First-principles data

crystal, symmetry, functional, result
AlIn2P2As, #156, PBE, V/N 25 Å^3/atom
Co8Mn4Sm, #139, PBE, enthalpy of formation 0.0 eV per atom